DFT results

r2SCAN gives ZrMn6Ge6 (P6/mmm) a resistivity times mean free path along worst axis of 65.2 ×10⁻¹⁶ Ω m².
r2SCAN gives Er1 Fe4 Ge2 (P42/mnm) a resistivity times mean free path along worst axis of 20.8 ×10⁻¹⁶ Ω m² and a spin polarisation of current of 44 %.
r2SCAN gives Co8 Hf1 Mg3 (R3m) a resistivity times mean free path along worst axis of 15.2 ×10⁻¹⁶ Ω m² and a spin polarisation of current of 47 %.
r2SCAN gives LaY2Ni9 (R-3m) a resistivity times mean free path along worst axis of 19.7 ×10⁻¹⁶ Ω m² and a spin polarisation of current of 18 %.
r2SCAN gives Ni3Zn2In (P4/mmm) a resistivity times mean free path along worst axis of 10.0 ×10⁻¹⁶ Ω m².
r2SCAN gives Ag1 Mg8 Rh2 (C2/m) a resistivity times mean free path along worst axis of 17.9 ×10⁻¹⁶ Ω m².
r2SCAN predicts that LaFe4Al (Cmmm) has a resistivity times mean free path along worst axis of 84.9 ×10⁻¹⁶ Ω m².
r2SCAN gives Fe3 Ni1 (Immm) a resistivity times mean free path along worst axis of 8.77 ×10⁻¹⁶ Ω m² and a spin polarisation of current of 62 %.
r2SCAN gives Ta1 Zn1 Zr2 (P4/mmm) a resistivity times mean free path along worst axis of 15.9 ×10⁻¹⁶ Ω m².
r2SCAN gives YbCmS3 (Cmcm) a resistivity times mean free path along worst axis of 262 ×10⁻¹⁶ Ω m² and a spin polarisation of current of -10 %.
r2SCAN predicts that Ca3 Ni3 Zn1 (Cmcm) has a resistivity times mean free path along worst axis of 21.8 ×10⁻¹⁶ Ω m².
r2SCAN gives Rh5 Ti6 Zn1 (C2/m) a resistivity times mean free path along worst axis of 28.5 ×10⁻¹⁶ Ω m².
r2SCAN+rVV10 gives Ca8As5S (I-4) a resistivity times mean free path along worst axis of 47.8 ×10⁻¹⁶ Ω m².
r2SCAN predicts that Sc2HfNbN4 (P2/m) has a resistivity times mean free path along worst axis of 13.9 ×10⁻¹⁶ Ω m².
r2SCAN predicts that La1 Sc5 Zn4 (P4/mmm) has a resistivity times mean free path along worst axis of 34.9 ×10⁻¹⁶ Ω m².
r2SCAN gives Nb3 Ru5 (Cmmm) a resistivity times mean free path along worst axis of 13.8 ×10⁻¹⁶ Ω m².